Task: estimate the r2SCAN with HSE06 band edges result for a tellurium-site vacancy in CdCu₂GeS₂Te₂ (C2) (in the growth that favours it most) (remark: further charges may be stable).
Answer: formation energy with Fermi level in mid gap 1.47 eV

Q: What does r2SCAN+U give for a neutral F vacancy in SrMgNiF6 (P-31c) (F-rich)?
A: The formation energy is 6.03 eV.

Q: What does r2SCAN+rVV10 with HSE06 band edges give for lithium incorporated on the zinc sublattice in CdTe₂Zn (Cm) (site 2a at 0.49 0 0.49)?
A: The transition level above valence band (0/-1) is 0.04 eV and the transition level below conduction band (0/-1) is 1.79 eV.

Q: What does r2SCAN with HSE06 band edges give for interstitial Na in Na2CuH3 (Cmce)?
A: The unpaired electrons (charge +1) is 0.00 and the unpaired electrons (charge 0) is 1.

Task: estimate the r2SCAN result for the N₂ScZr₂ (011) surface (Immm) (terminated by Zr over N).
Answer: surface energy 2.07 J/m²

Q: What does HSE06 give for the (0001) surface of BiSiTe3 (P-31m) (ending in 3 Te over Si, from the bulk band edges)?
A: The ionization energy is 5.18 eV.

Q: What does r2SCAN with HSE06 band edges give for nitrogen incorporated on the selenium sublattice in Cu₂Ga₂S₃Se (C2) (in the growth that favours it most)?
A: The formation energy with Fermi level in mid gap is 1.74 eV.

Task: estimate the r2SCAN result for the (001) surface of BaAg2VS4 (I222) (ending in Ag over 2 S).
Answer: outer atoms move out from slab middle (Ag) -0.28 Å

Q: What does r2SCAN+rVV10 with HSE06 band edges give for Sn vacancy in MgSnSb2 (I-42d) (remark: further charges may be stable)?
A: The zero phonon line (hole capture at charge -2) is 0.86 eV, the relaxation energy (hole capture at charge -2) is 0.50 eV, the mean phonon energy (hole capture at charge -2) is 4 meV, the lower bound on the Huang Rhys factor (hole capture at charge -2) is 122.6 and the classical barrier to nonradiative capture (hole capture at charge -2) is 0.06 eV.

Task: estimate the HSE06 result for fluorine incorporated on the oxygen sublattice in O₄Rb₂TbY (P3̄m1) (site 2d at 1/3 2/3 0.91) (remark: further charges may be stable; 4f levels left out).
Answer: transition level above valence band (+1/0) 5.26 eV and transition level below conduction band (+1/0) 0.05 eV

Task: estimate the r2SCAN result for the Al₇Si₅U₄ (101) surface (I4/mmm) (terminated by a half-occupied layer of Al₂Si₂ over U₂Al).
Answer: tensile surface stress averaged over directions 0.2 N/m

Q: What does r2SCAN give for the (001) surface of La2N2Se (C2/c) (ending in half a plane of Se over La)?
A: The empty surface states below conduction bottom is 0.59 eV and the tensile surface stress averaged over directions is 0.6 N/m.

Task: estimate the r2SCAN result for the ClKO₃ (011) surface (Pnma) (terminated by O over K, from the bulk band edges).
Answer: ionization energy 6.88 eV

Task: estimate the r2SCAN result for the B₂RuY (101) surface (Pnma) (terminated by YRu over Y).
Answer: tensile surface stress averaged over directions 2.4 N/m

Task: estimate the r2SCAN with HSE06 band edges result for a boron-site vacancy in BCu₂InSe₄ (I4̄) (in the growth that favours it most) (remark: further charges may be stable).
Answer: formation energy with Fermi level at valence band top (charge -3) 3.88 eV

Q: What does r2SCAN+U on a learned potential's paths give for v_Cd migration in CdO₁₀P₂V₂ (Fdd2) (ion charge: 2, path: the easiest)?
A: The migration barrier is 2.95 eV.